DFT results

Compound  Symmetry  Case  Functional  Average Fermi velocity [10⁵ m/s]
Cu$_{2}$AlSn intermetallic  No. 187  in the Au$_{2}$AlSn lattice  LDA  10.43